First-principles data

| crystal | system | functional | remark | result |
|---|---|---|---|---|
| low-density non-crystalline InGaZnO4 (mass density 5.53 g/cm³) | O atom (bonded to 1 In and 2 Ga; 3.08 Å from the defect) at interstitial H (charge -1; as H on metal; nearest metals Zn at 1.7 Å, In at 1.9 Å, Zn at 3.0 Å, Ga at 3.3 Å and Ga at 3.5 Å) | r2SCAN meta-GGA | such values missed their lab check; a learned potential made the glass; usually not the lowest form at this charge | ¹⁷O C_Q -4.69 MHz; quadrupolar asymmetry 0.84 |
| amorphous mixed oxide of indium, gallium and zinc in the atomic proportions 1:1:2 | O atom (bonded to 1 In and 2 Zn; 3.94 Å from the defect) at interstitial H (charge +1; as a hydroxyl; nearest metals Ga at 2.4 Å, Ga at 2.6 Å, In at 2.8 Å, Zn at 3.1 Å and In at 3.3 Å) | LAK on r²SCAN geometries | such values missed their lab check; a learned potential made the glass | ¹⁷O C_Q 3.51 MHz |
| amorphous In-Ga-Zn oxide (In:Ga:Zn = 2:2:1) | O atom (bonded to 1 In, 1 Ga and 1 Zn at 1.82 to 2.17 Å), defect-free, quenched sample 6 | LAK on r²SCAN geometries | such values missed their lab check; a learned potential made the glass | ¹⁷O C_Q 4.15 MHz |